| crystal | symmetry | case | functional | remark | result |
|---|---|---|---|---|---|
| aluminum nitride (AlN) | - | vacant Al site next to O on the N site, charge -1, spin 1/2, about C1 symmetry, nucleus: Al with 4 N at 1.87 to 1.90 Å, 1.87 Å from the atom with the most spin | PBEsol on HSE06 geometries | the isotropic part lacks core polarization | ²⁷Al isotropic hyperfine coupling constant -21.0 MHz; axial hyperfine coupling constant b of ²⁷Al with A∥ = a + 2b 0.70 MHz |
| reaction of adsorbed Si2H6 with adsorbed F to form adsorbed SiH3SiH2 and adsorbed HF on the Si-terminated (112) surface of MoSi2 in the tetragonal structure | - | - | rev-vdW-DF2 | a lower path, on which other bonds change too, may exist | Si-H separation at the saddle point for the dissociating bond 1.87 Å; H-F separation at the saddle point for the nascent bond 1.26 Å; imaginary frequency of the transition state (magnitude, rigid slab) 1076 cm⁻¹; net Bader charge of the adsorbate at the transition state -0.51 e; E_ZPE(TS) − E_ZPE(IS) -0.10 eV |
| gaseous MoI4⁺ | - | doublet, cation of: molybdenum tetraiodide | ωB97X-D3(BJ) | - | Hirshfeld atomic charge of Mo 0.41 e; Hirshfeld net atomic charge on each iodine 0.15 e; Mo Hirshfeld spin population 0.77; Hirshfeld spin population ρ_spin of each I 0.06 |
| Al(acac)Cl2 on the Al/Rh-terminated RhAl(110) surface | - | acac: acetylacetonate | rev-vdW-DF2 | this method missed its lab check | adsorption energy ΔE_ads (exothermic negative) -1.65 eV; formation energy (reference states: Al(s), CH4(g), H2O(g), HCl(g), H2(g)) -0.55 eV |
| aluminum–hafnium neutral-atom pair in isolation | - | lowest-energy spin-unrestricted solution found | scalar-relativistic r2SCAN | - | mean-square total spin ⟨S²⟩ at a distance of 0.6 Å 3.77; mean-square total spin ⟨S²⟩ at a distance of 0.7 Å 0.76; mean-square total spin ⟨S²⟩ at a distance of 0.8 Å 0.76; mean-square total spin ⟨S²⟩ at a distance of 0.9 Å 3.78; mean-square total spin ⟨S²⟩ at a distance of 1 Å 8.76; mean-square total spin ⟨S²⟩ at a distance of 1.1 Å 8.76 |
| hydroxylated monoclinic ZrO2(-111), with 4.5 bridging OH per nm², carrying the product of O-H* + Ru(EtCp)2 → O-Ru(EtCp)* + EtCpH | - | reaction Ru(EtCp)* + H2 → RuH(EtCp)* + H* (with that H on an atom that held the fragment), 10 Pa gas pressure, 1.33 nm² cell | transition-state theory on r2SCAN+rVV10 | not checked against measurements; the precursor's own reaction is doubtful | log10 of the frequency factor for reaction of the adsorbed molecule in s⁻¹ at 250 °C 12.9; log10 k_fwd (k_fwd in s⁻¹, adsorbed reactant) at 250 °C 8.2 |
| amorphous HfO2 with 6.7 OH per nm² | - | reaction O-H* + HfCpCl3 → O-HfCl3* + CpH (HfCpCl3 = trichloro(cyclopentadienyl)hafnium), 1.19 nm² cell | ωB97M-V//r2SCAN+rVV10 | r2SCAN+rVV10 missed its lab check on barriers; one patch of a glass that a learned potential made | E_a from the adsorbed state 1.43 eV; energy of the transition state with respect to the separated reactants -1.13 eV |
| Co | No. 194 | - | RPBE on rescaled PBEsol geometries | not checked against measurements | area-normalised bulk conductance in the ballistic limit ([0001] direction, 300 K) 1.34 ×10¹⁵ S/m² |
| cyclopentadienyl on NiSi(111) with mixed Ni–Si termination | - | lateral cell area: 1.16 nm² | rev-vdW-DF2 | not checked against measurements; the surface itself rearranges | integral formation energy per adsorbate at 3.5 nm⁻², CH4(g)/H2(g) references 4.92 eV; integral formation energy per adsorbate at 4.3 nm⁻², CH4(g)/H2(g) references 5.29 eV |
| hydroxylated wurtzite ZnO(10-10), with 3.0 terminal OH, 3.0 bridging OH and 3.0 H2O per nm² | - | reaction O-H* + Hf(NEtMe)4 → O-Hf(NEtMe)3* + HNEtMe (first ligand exchange), lateral cell area of 1.34 nm² | rev-vdW-DF2//r2SCAN+rVV10 | not checked against measurements | adsorption energy before reaction (negative if bound) -1.10 eV; net reaction energy including product desorption, from separated reactants to separated products -1.52 eV; best-site reaction energy including product desorption, from separated reactants to separated products (best of the sites found) -1.58 eV; reaction energy from separated reactants to adsorbed products, before desorption -1.28 eV |
| TiN(111) covered by 2/3 ML O + 1/3 ML OH, both on the N sites that continue the bulk lattice | - | C atom (bonded to O and 2 C, and to Ti of the surface) of intact adsorbed hexafluoroacetylacetone (enol), adsorbed at an areal density of 1.08/nm² | RPBE ΔSCF on r2SCAN+rVV10 geometries | not checked against measurements; an idealized termination; a bond of the surface opens | core-level C 1s binding-energy shift (relative to C bonded to O and 2 C in gaseous Hhfac, 1.23, 1.43 and 1.54 Å from its heavy neighbours, after adding the adsorbate-free surface's work function) -5.21 eV |
| am-In2O3 | - | In atom (bonded to 5 O; 3.18 Å from the defect) at an O vacancy (charge +2; the missing O was bonded to 3 In; nearest metals In at 2.2 Å, In at 2.4 Å, In at 2.6 Å, In at 3.2 Å and In at 3.6 Å) | HSE06 on r2SCAN geometries | such values missed their lab check, which had only other elements; a learned potential made the glass | C_Q(¹¹⁵In) 285 MHz |